Simulation summary

C₂H₂/Ir(211) adsorption system by rev-vdW-DF2 -> minimum adsorbate–surface C–Ir distance 2.09 Å, d(C–H) in the adsorbate 1.10 Å, C–C bond length in the adsorbate 1.45 Å